1. amorphous Al1O1.29N0.14 on AlGaAs2: r²SCAN (remark: a learned potential made the glass; this method failed its lab check) insulator density 3.122 g/cm^3, gate dielectric optical permittivity ε_opt 2.936
2. Co2CrTi3 (P4/mmm): r2SCAN + SOC MAE per unit volume -0.084 MJ/m³, magnetocrystalline anisotropy (MCA) -0.014 meV per magnetic atom